PBEsol predicts that GaIn₂AsSb₂ in No. 119 has a bulk modulus of 49 GPa.
LDA gives rock salt lanthanum antimonide in No. 225 a bulk modulus of 62 GPa. As measured, it has a bulk modulus of 71.5 GPa.
SevenNet-0 (machine-learned potential) predicts that Al₂AgTi in No. 119 has a bulk modulus of 91 GPa.
PBEsol gives VTaN in No. 129 a bulk modulus of 301 GPa.